Within r2SCAN+D3(BJ), Cd4Zn2S5Te in P3m1 is found to have a calculated smallest direct gap of 0.733 eV.
Within MACE-MPA-0 (machine-learned potential), CuInSSe in Pmm2 ([100] axis strained by -2.25%, remaining dimensions unchanged) is found to have a lowest optical phonon at the zone centre (negative if imaginary) of 53.38 cm⁻¹.
Within PBEsol, Mn2Co3Ni3 in Pmm2 is found to have a density of states within about 0.2 eV of the Fermi level of 1.431 states/eV per atom, a spin polarisation near the Fermi level of 47.03 % and a largest spin moment on one atom of 2.431 μB.
Within EAM (force field), gamma-TiCu in P4/nmm (biaxially strained by +1% in the (100) plane) is found to have an energy relative to the unstrained cell of 0.411 meV/atom and a mean in-plane stress, positive in tension of 0.499 GPa.
BaSr2MgGe2O8 in P-3m1 was studied in PBE, where its volume equals 14.4 Å³ per atom.
Sc2YInO6 in R3 was studied in PET-OMAD-S (machine-learned potential), where its volume equals 12.4 Å³ per atom.
MgZn7S6Se2 in P3m1 was studied in r2SCAN, where its lattice constant a equals 3.880 Å, its lattice constant c equals 25.39 Å, its density equals 4.175 g/cm³, its mean distance to the nearest neighbour equals 2.353 Å, its shortest distance from Zn to its first shell of neighbours equals 2.326 Å and its longest distance from Zn to its first shell of neighbours equals 2.452 Å.
ordered Mg0.25Zn0.75O in Pmm2 (uniaxial strain ε = +1.6% along [100]) was studied in rigid-ion Morse (force field), where its energy relative to the unstrained cell equals 0.834 meV/atom and its uniaxial stress, positive in tension equals 1.383 GPa.